First-principles data

Compound  Case  Theory  Remark  Total magnetisation (charge state +1) [Bohr magnetons]
monoclinic HfO2  barium atom occupying a hafnium lattice site  DFT-HSE06  the host may rearrange around Ba_Hf(+1); a lower state of Ba_Hf(+1) may be missing  1